First-principles data

α-Al2O3 in R-3c, Ca on Al's site next to interstitial H, charge +2, spin 1, about C1 symmetry, nucleus: O with 3 Al at 1.87 to 1.97 Å, 1 O at 2.14 Å and 1 Ca at 2.16 Å, 5.79 Å from the atom with the most spin / HSE06 / ¹⁷O A-tensor eigenvalue of smallest magnitude 4.54 MHz / ¹⁷O A-tensor eigenvalue of intermediate magnitude 4.74 MHz / principal component of A(¹⁷O) with the largest absolute value -108 MHz / core-polarization contribution to the ¹⁷O isotropic hyperfine coupling constant 31.5 MHz